Calculated properties

MoP2 (P6/mmm) by PBEsol -> density of electronic states g(E) within roughly 0.2 eV on either side of the Fermi level 0.662 states/eV per atom
Nb3TiN3 (Immm) by LDA -> density of electronic states g(E) within roughly 0.2 eV on either side of the Fermi level 0.457 states/eV per atom
AgInSeTe (R3m), ε_biax = -1.2% in the (0001) plane by r²SCAN -> density of electronic states g(E) within roughly 0.2 eV on either side of the Fermi level 0.246 states/eV per atom, average v_F 3.237 10⁵ m/s, strain energy per atom 2.224 meV atom⁻¹, direction-averaged in-plane stress σ_ip (positive for tension) -0.901 GPa
CoPtPdNi (P2/m) by WC -> density of electronic states g(E) within roughly 0.2 eV on either side of the Fermi level 1.337 states/eV per atom, average v_F 2.663 10⁵ m/s, spin polarisation of the electronic states near the Fermi level -71.32 %, max. atomic spin moment m_s 1.999 Bohr magnetons
Sc3Ag2In (P4/mmm) by BEEF-vdW -> density of electronic states g(E) within roughly 0.2 eV on either side of the Fermi level 0.976 states/eV per atom, G_Hill 30.36 GPa, Young's modulus (Voigt–Reuss–Hill average) 79.65 GPa, C11 93.76 GPa, C12 54.86 GPa, C13 62.74 GPa
BaCoO2H (P4/mmm) by SCAN+rVV10 -> density of electronic states g(E) within roughly 0.2 eV on either side of the Fermi level 0.350 states/eV per atom, spin polarisation of the electronic states near the Fermi level -31.66 %, max. atomic spin moment m_s 2.024 Bohr magnetons
NbMoRuCo (F-43m) by r²SCAN (remark: doubtful: the run may have ended in a false, metastable or unconverged electronic or spin state) -> density of electronic states g(E) within roughly 0.2 eV on either side of the Fermi level 1.508 states/eV per atom, average v_F 1.832 10⁵ m/s, max. atomic spin moment m_s 0.081 Bohr magnetons
CaLaFe4Si4 (P4/mmm) by HSE06 -> density of electronic states g(E) within roughly 0.2 eV on either side of the Fermi level 0.301 states/eV per atom
TiNb4C4 (I4/m), -1% strain applied along the [110] axis by r²SCAN -> density of electronic states g(E) within roughly 0.2 eV on either side of the Fermi level 0.440 states/eV per atom, strain energy per atom 1.474 meV atom⁻¹, uniaxial stress (tension positive) -3.983 GPa
NbW2Mo4 (C2/m), 16 GPa by LDA -> density of electronic states g(E) within roughly 0.2 eV on either side of the Fermi level 0.490 states/eV per atom
Ta3Al (P4/mmm) by HSE06 -> density of electronic states g(E) within roughly 0.2 eV on either side of the Fermi level 0.464 states/eV per atom
Ti5Mo (P-3m1) by PBEsol -> density of electronic states g(E) within roughly 0.2 eV on either side of the Fermi level 1.816 states/eV per atom
AgZn5 (Cmmm), ε_biax = -1.2% in the (001) plane by vdW-DF-cx -> density of electronic states g(E) within roughly 0.2 eV on either side of the Fermi level 0.293 states/eV per atom
BaLaPt (P4/nmm), same cell size and shape as BaCaPt by PBEsol (remark: doubtful) -> density of electronic states g(E) within roughly 0.2 eV on either side of the Fermi level 1.072 states/eV per atom
CuAl2-type AgIn2, +0.5% strain applied along the [110] axis by PBEsol -> density of electronic states g(E) within roughly 0.2 eV on either side of the Fermi level 0.392 states/eV per atom
Ag3Bi2 (C2/m), same cell size and shape as Ag3In2 by HSE12s -> density of electronic states g(E) within roughly 0.2 eV on either side of the Fermi level 0.353 states/eV per atom
LaPdInGa2 (Imm2) by PBEsol -> density of electronic states g(E) within roughly 0.2 eV on either side of the Fermi level 0.477 states/eV per atom
ordered TiSi0.5Ge0.5 (C2/m) by LDA -> density of electronic states g(E) within roughly 0.2 eV on either side of the Fermi level 0.573 states/eV per atom
TiAu5As (P4/mmm) by vdW-DF-C09 -> density of electronic states g(E) within roughly 0.2 eV on either side of the Fermi level 0.696 states/eV per atom, spin polarisation of the electronic states near the Fermi level 1.56 %, max. atomic spin moment m_s 0.358 Bohr magnetons
Ta4FeZn (P4/mmm) by r²SCAN-L -> density of electronic states g(E) within roughly 0.2 eV on either side of the Fermi level 0.924 states/eV per atom
ScTaC2 (Pmmn) by r²SCAN -> density of electronic states g(E) within roughly 0.2 eV on either side of the Fermi level 0.115 states/eV per atom
CsIrF6 (R-3m) by PBEsol -> density of electronic states g(E) within roughly 0.2 eV on either side of the Fermi level 0.969 states/eV per atom, spin polarisation of the electronic states near the Fermi level -100 %, max. atomic spin moment m_s 1.234 Bohr magnetons
Sn4O5 (C2/m) by WC -> density of electronic states g(E) within roughly 0.2 eV on either side of the Fermi level 0.150 states/eV per atom
Fe3Pt (Pm-3n), parallel magnetic moments by PBEsol+SOC -> density of electronic states g(E) within roughly 0.2 eV on either side of the Fermi level 0.922 states/eV per atom, max. atomic spin moment m_s 2.656 Bohr magnetons, maximum on-site orbital magnetic moment (absolute value) 0.090 Bohr magnetons; vs experiment: Fe3Pt (ordered fcc, Pm-3m): ordered moment 2.7 μB (for Fe)